First-principles data

Task: estimate the r²SCAN+rVV10 result for Cs2KP [No. 194].
Answer: average electron effective mass 0.24 mₑ

Q: What does DFT-r2SCAN give for CuCmS2 [No. 14]?
A: The average electron effective mass is 0.73 mₑ.

Q: What does DFT-r2SCAN give for CaSnF6 [No. 148]?
A: The average electron effective mass is 0.76 mₑ.

Q: What does DFT-r2SCAN give for K2NaTlF6 [No. 225]?
A: The average electron effective mass is 0.78 mₑ.

Task: estimate the r²SCAN+rVV10 result for C14H8Cl2N4 [No. 14].
Answer: average electron effective mass 14.00 mₑ

Task: estimate the r²SCAN+rVV10 result for RbPuBr6 [No. 12].
Answer: average electron effective mass 4.60 mₑ

Task: estimate the r²SCAN+rVV10 result for Rb2AgAsCl6 [No. 225].
Answer: average electron effective mass 0.36 mₑ

Task: estimate the r²SCAN+rVV10 result for C16H12MnN2O4 [No. 2].
Answer: average electron effective mass 2.10 mₑ

Q: What does r²SCAN+rVV10 give for C7H12O4 [No. 2]?
A: The average electron effective mass is 13.00 mₑ.

Q: What does r²SCAN+rVV10 give for Rb2AgHCl6 [No. 14]?
A: The average electron effective mass is 2.50 mₑ.

Q: What does DFT-r2SCAN give for SrCaGe [No. 62]?
A: The average electron effective mass is 0.29 mₑ.

Task: estimate the r²SCAN+rVV10 result for Pb2GeBr6 [P-31m].
Answer: average electron effective mass 0.42 mₑ

Task: estimate the r²SCAN+U result for Sr3CoTaO7 [No. 42].
Answer: average electron effective mass 0.46 mₑ

Q: What does r²SCAN+rVV10 give for C10H7N3S2 [No. 11]?
A: The average electron effective mass is 3.20 mₑ.

Task: estimate the r²SCAN+U result for AcMo3(BO3)4 [No. 155].
Answer: average electron effective mass 10.00 mₑ

Q: What does r²SCAN+U+rVV10 give for NH4Ni(HCO2)Cl2 [No. 15]?
A: The average electron effective mass is 5.50 mₑ.

Task: estimate the r²SCAN+rVV10 result for CsRbNaBi [No. 186].
Answer: average electron effective mass 0.13 mₑ

Q: What does DFT-r2SCAN give for CaGeSe2 [P4/mmm]?
A: The average electron effective mass is 0.16 mₑ.

Q: What does DFT-r2SCAN give for Mg2Nb2O7 [No. 12]?
A: The average electron effective mass is 2.40 mₑ.

Q: What does r²SCAN+rVV10 give for In2SnSe5 [No. 1]?
A: The average electron effective mass is 0.21 mₑ.

Task: estimate the DFT-r2SCAN result for Li2EuGeSe3S [No. 8].
Answer: average electron effective mass 0.48 mₑ

Task: estimate the DFT-r2SCAN result for LaBi3V4O16 [C222].
Answer: average electron effective mass 2.10 mₑ

Task: estimate the r²SCAN+U result for Ra3Fe3TaSi2O14 [No. 150].
Answer: average electron effective mass 13.00 mₑ

Q: What does r²SCAN+rVV10 give for Rb2Sn2SbP [No. 156]?
A: The average electron effective mass is 0.29 mₑ.